Task: estimate the HSE06 with spin–orbit coupling result for valence-band holes in Cu3AsO4 (P-43m, cubic).
Answer: thermopower at 900 K for a doping level of 1e+18 cm⁻³ -178 μV K⁻¹, thermopower at 900 K for a doping level of 1e+19 cm⁻³ -164 μV K⁻¹, thermopower at 900 K for a doping level of 1e+20 cm⁻³ 138 μV K⁻¹ and thermopower at 900 K for a doping level of 1e+21 cm⁻³ 234 μV K⁻¹

Task: estimate the r2SCAN with spin–orbit coupling result for electrons in Bi2Ge2Te5 (R3m) (remark: The undoped crystal's own electrons and holes change the coefficient by 10 μV/K or more up to 10²⁰ per cm³ at 300 K, up to 10²⁰ at 600 K and up to 10²¹ at 900 K, and the second set's often at heavier doping and lower temperature too. Those values, of which some even have their sign reversed, hang on the overlap, and on giving electrons and holes the same relaxation time. r2SCAN can close a real gap. HSE06 gives these bands no gap).
Answer: thermopower at 900 K for a doping level of 1e+18 cm⁻³ -27 μV K⁻¹, thermopower at 900 K for a doping level of 1e+19 cm⁻³ -30 μV K⁻¹, thermopower at 900 K for a doping level of 1e+20 cm⁻³ -60 μV K⁻¹ and thermopower at 900 K for a doping level of 1e+21 cm⁻³ -99 μV K⁻¹

Task: estimate the r2SCAN with spin–orbit coupling result for electron carriers in ScAlSe3 (Ama2, orthorhombic).
Answer: (PF/τ)_max (300 K, abs(S) ≥ 100 μV/K) 12 ×10¹⁰ W/(m K² s)

Task: estimate the r2SCAN result for B19 VPt (remark: without LO-TO splitting).
Answer: highest phonon wavenumber at q = 0 (without LO–TO splitting) 252 cm^-1

Q: What does r2SCAN give for CdAl4P4Se (R3m, rhombohedral) (remark: signs depend on the cell's orientation)?
A: The optical-phonon contribution to the Pockels tensor element r33 is 0.38 pm/V, the optical-phonon contribution to the Pockels tensor element r22 is -0.20 pm/V, the optical-phonon contribution to the Pockels tensor element r51 is -0.05 pm/V and the optical-phonon contribution to the Pockels tensor element r13 is -0.25 pm/V.

Task: estimate the r2SCAN result for CaV2O6 (calcium metavanadate) (C2/m, monoclinic) (for T = 300 K).
Answer: wavenumber below which modes carry 50% of the heat in a polycrystal with 100 nm grains 138 cm^-1 and wavenumber below which modes carry 90% of the heat in a polycrystal with 100 nm grains 561 cm^-1

Q: What does r2SCAN give for KNb3O8 (potassium triniobate) (Cmcm, orthorhombic) (for T = 300 K)?
A: The size of cubic forces relative to harmonic forces in per cent for classical thermal motion is 14, the Γ_4ph as a percentage of Γ_total for heat-carrying phonons is 10 and the wave-like tunneling share of κL in percent is 14.

Task: estimate the r2SCAN and r2SCAN+rVV10 result for TlSbP2S6 (P21, monoclinic) (remark: signs depend on the cell's orientation).
Answer: Pockels tensor component r43 -1.62 pm/V and Pockels tensor component r32 -1.16 pm/V